r2SCAN meta-GGA run on tetragonal MnSb₂Zr₅ (I4/mcm, No. 140) finished: net magnetic moment μ = 0.21 Bohr magnetons per atom
r2SCAN meta-GGA run on Co4PtNi (P6/mmm) finished: net magnetic moment μ = 1.52 Bohr magnetons per atom
DFT (PBEsol) run on hexagonal Sn₂V (P6₂22, No. 180) finished: net magnetic moment μ = 0.14 Bohr magnetons per atom
r2SCAN meta-GGA run on CoNi (P-3m1) finished: net magnetic moment μ = 1.23 Bohr magnetons per atom; vs measured: Co0.5Ni0.5 (alloy, fcc, Fm-3m): saturation moment per atom 1.173 μB (298 K)
DFT (PBEsol) run on rhombohedral Co₃Cu(112̄0) (R3̄m, No. 166), 7.4 Å film finished: net magnetic moment μ = 1.25 Bohr magnetons per atom
r²SCAN+D3(BJ) run on VOF (P41212), (001) surface, 12.1 Å film finished: net magnetic moment μ = 0.67 Bohr magnetons per atom
DFT (PBEsol) run on monoclinic Co₂Ni₆Pd(001) (C2/m, No. 12), 14.2 Å film finished: net magnetic moment μ = 0.88 Bohr magnetons per atom
r2SCAN meta-GGA run on cubic CrMnNb₂(110) (Fm3̄m, No. 225), 8.6 Å film finished: net magnetic moment μ = 0.59 Bohr magnetons per atom
r2SCAN meta-GGA run on InPd₈, (110) thin film, about 12 Å thick ({100} on the underlying cubic axes), with Ni for the outermost Pd finished: net magnetic moment μ = 0.36 Bohr magnetons per atom
LDA+U run on DyCuAs2 (P4/nmm) finished: net magnetic moment μ = 1.25 Bohr magnetons per atom
HISS run on CoFe₃Mn, (010) thin film, about 8 Å thick (on the ordered crystal's own axes), with Pt for the outermost Mn finished: net magnetic moment μ = 2.58 Bohr magnetons per atom
r2SCAN meta-GGA run on orthorhombic Co₆Mn₅Si(001) (Immm, No. 71), 17.8 Å film finished: net magnetic moment μ = 1.92 Bohr magnetons per atom
vdW-DF-C09 run on tetragonal HfNi₈(110) (I4/mmm, No. 139), 10.7 Å film finished: net magnetic moment μ = 0.25 Bohr magnetons per atom
HISS run on tetragonal Fe₂MnNi(100) (I4/mmm, No. 139), 6.9 Å film finished: net magnetic moment μ = 2.75 Bohr magnetons per atom
vdW-DF-cx run on hexagonal CuGaMn(101̄0) (P6̄2m, No. 189), 20.1 Å film finished: net magnetic moment μ = 1.12 Bohr magnetons per atom
DFT (PBEsol) run on Rb2PuO2Br4 (C2/m) finished: net magnetic moment μ = 0.22 Bohr magnetons per atom